First-principles data

Calculations on NbLaBa2O6 (C2/m, no. 12) (-1.6% biaxial strain parallel to (010)) with SevenNet-0 (machine-learned potential) yield an E_strained − E_unstrained of 5.657 meV atom⁻¹ and a mean biaxial stress (tension positive) of -3.493 GPa.

Calculations on Mo2W2S7Se (Cm, no. 8) (-2.4% biaxial strain parallel to (100)) with GFN1-xTB (tight binding) (remark: doubtful) yield a me* of 0.91 m_e.

With revPBE, we obtain for Zn3CdTe4 (Cm, no. 8) a hole effective mass mh* harmonically averaged over directions of 0.206 m_e.

With MACE-MPA-0 (machine-learned potential), we obtain for BGaAlP3 (Imm2, no. 44) a θD from elastic constants of 468.4 K.

With HSE06@PBE, we obtain for Zn3S2Se (P3m1) (at 1.5 GPa) a theoretical band gap Eg of 2.77 eV.

With revTPSS, we obtain for MoWSe3Te (P3m1, no. 156) (-4.5% strain applied along the [1-100] axis) a theoretical Eg (direct) of 0.806 eV.

Calculations on diopside (calcium magnesium disilicate) (+1.5% strain applied along the [010] axis) with PET-OMat-S (machine-learned potential) yield an E_strained − E_unstrained of 1.023 meV atom⁻¹ and an axial stress under uniaxial loading (tensile positive) of 1.927 GPa.

Calculations on NiScO3 (R3, no. 146) (using the GaNiO3 cell parameters) with DFT-PBEsol (remark: doubtful: the cells may be in different spin or electronic states, so their differences needn't come from the stated change) yield a total magnetic moment per atom of 0.20 μB per atom.

Calculations on VPtSi (P63/mmc, no. 194) (-0.75% biaxial strain parallel to (0001)) with CHGNet 0.3.0 (machine-learned potential) yield an atomic volume of 14.0 Å^3/atom.

Calculations on wurtzite ZnS (P63mc) (+2.25% uniaxial strain along [0001]) with HSE06@PBE yield a theoretical Eg (direct) of 3.296 eV. When unstrained ZnS (2H, P63mc) is measured, the band gap is 3.91 eV (2 K, gap at Gamma).

With DFT (LDA), we obtain for Fe2Co2Pt (I4mm) (remark: doubtful) a near-Fermi-level density of states (DOS, window half-width ≈ 0.2 eV) of 0.935 states/eV per atom and an electron spin polarization in an energy window around EF of -16.85 %.

Calculations on Cu2CsCl3 (Cmcm, no. 63) with DFT-PBE yield a me* of 0.44 m_e.

Calculations on manganese metatitanate-I (-3% biaxial strain parallel to (0001)) with DFT-r2SCAN yield a strain component in the direction normal to (0001) of 2.733 %.

Calculations on scandium orthoaluminate (ScAlO3) (I4/mcm, no. 140) with DFT-PBEsol yield a me* of 1.19 m_e.

Calculations on cubic lead(II) zirconate (Pm-3m, no. 221) with DFT-r2SCAN yield a cell parameter a of 4.162 Å, a theoretical density of 7.982 g/cm3, a mean nearest-neighbor separation of 2.253 Å and a d_min(Pb–any atom) of 2.943 Å. As measured, it has a = 4.16 Å (cubic perovskite, paraelectric, 523 K) and a density of 7.9826 g/cm³ (cubic perovskite, 520 K, X-ray density from lattice constant).

Calculations on SiGe (P3m1, no. 156) with MACE-MPA-0 (machine-learned potential) yield an atomic volume of 21.8 Å^3/atom.

Calculations on IrVSi2 (Pmc21, no. 26) (-1% biaxial strain parallel to (001)) with DFT-r2SCAN yield a maximum first-shell Si–neighbour separation r_max of 2.646 Å and a strain component in the direction normal to (001) of 1.265 %.

With DFT-PBEsol, we obtain for Ga6N5P (Cm, no. 8) (+4.5% strain applied along the [010] axis) an E_strained − E_unstrained of 17.55 meV atom⁻¹ and an axial stress under uniaxial loading (tensile positive) of 9.817 GPa.

Calculations on In3Ga3N4Sb2 (Cm) (+1.5% biaxial strain in the (100) plane) with DFT-PBEsol yield a mean biaxial stress (tension positive) of 1.881 GPa.

With DFT-PBEsol, we obtain for RuMoWTa (F-43m, no. 216) a B0 of 287 GPa.

With DFT (LDA), we obtain for HfZr3C4 (Pm-3m) a near-Fermi-level density of states (DOS, window half-width ≈ 0.2 eV) of 0.136 states/eV per atom.

Calculations on AlGa5P2As4 (R3, no. 146) (P = 2 GPa) with DFT-PBE yield an atomic volume of 22.3 Å^3/atom.

Calculations on Fe2Co7Mn (P3m1) with DFT-PBE (remark: doubtful) yield a total magnetic moment per atom of 1.44 μB per atom.

Calculations on Al5YN6 (R32, no. 155) with DFT (LDA) yield a formation enthalpy of -1.77 eV atom⁻¹.